Q: What does r²SCAN give for Ca3Sn2Te4 (R-3m, No. 166)?
A: The net spin moment is 0.00 μB per atom.

Q: What does r²SCAN give for Ca23SnW7PoO48 (P-1)?
A: The theoretical VBM–CBM gap is 1.70 eV.

Task: estimate the GGA-PBEsol result for Lu2CuAl (212) (P4/mmm, No. 123).
Answer: surface energy per unit area 1.49 J m-2

Task: estimate the r²SCAN result for HfPO3N (P41).
Answer: density 7.73 g/cm3, energy relative to competing phases 152 meV atom⁻¹ and cohesive energy 6.30 eV/atom